Computed values

Task: estimate the DFT-PBEsol result for cubic RhNi4Zr [F-43m, cubic].
Answer: mass per unit volume 9.61 g/cc and total density of states (TDOS) at EF 1.29 per eV per atom

Task: estimate the DFT-r2SCAN result for orthorhombic RhLaC2 [Amm2, orthorhombic].
Answer: mass per unit volume 7.33 g/cc, cohesive energy 6.58 eV/atom and total density of states (TDOS) at EF 0.148 per eV per atom

Q: What does DFT-r2SCAN give for trigonal Ta2SrBa3O9 [P321, trigonal]?
A: The mass per unit volume is 7.19 g/cc and the cohesive energy is 6.57 eV/atom.

Task: estimate the DFT-r2SCAN result for Cs3RbSn4 [P21/m].
Answer: mass per unit volume 4.14 g/cc and cohesive energy 2.37 eV/atom